DFT results

Within transition-state theory on optB88-vdW//r2SCAN+rVV10, the reaction O-H* + SiH4 → O-SiH3* + H2 on OH-terminated amorphous SiO₂ (4.1 OH nm⁻²) (1.45 nm² cell, gas at 10 Pa) (remark: not checked against measurements; one patch of a glass that a learned potential made; the slab has a lower form) is found to have a log10 k_des (k_des in s⁻¹) for the gaseous product at 250 °C of 12.3.